DFT results

r2SCAN gives Cr1 Cs2 I6 Na1 (P-3m1) (remark: doubtful) an average electron effective mass of 1.16 m_0. r2SCAN predicts that Ga2 S3 (I4₁md) has an average electron effective mass of 0.32 m_0.